Q: What does LAK on r2SCAN geometries give for an O atom (bonded to 2 In and 1 Ga; 2.53 Å from the defect) at an O vacancy holding one H (charge -1; as H on metal; the missing O was bonded to 2 In and 1 Ga; nearest metals In at 1.4 Å, In at 2.1 Å, Ga at 2.7 Å, Ga at 3.2 Å and Zn at 3.2 Å) in InGaZnO4 in a low-density amorphous state at 5.53 g/cm³ (remark: such values missed their lab check; a learned potential made the glass; it may ionize in a larger cell; metals trap two of the electrons, and in HSE06 such forms are almost never as stable as charge +1)?
A: The C_Q(¹⁷O) is 5.29 MHz.